DFT results

* MoZrN₂ (space group Pnma): r2SCAN+rVV10 average volume per atom 10.9 Å³ per atom